At the hybrid DFT (HSE06) level, LiFeZrSnO6 (No. 146) (remark: not the ground state) shows a highest zone-center phonon frequency of the computed cell of 685.6 cm-1, a largest on-site spin moment of 4.189 μ_B and an enthalpy of mixing ΔH_mix from the R3 end members LiFeSn2O6 and LiFeZr2O6 of 21.00 meV atom⁻¹.